Calculated properties

Formula	Space group	Method	a [Å]	Lattice parameter c [Å]	D_calc [g/cm³]	Mean NN distance [Å]	Shortest interatomic contact [Å]
RaCrS2	P4/nmm	r2SCAN	4.678	9.313	5.575	2.643	2.444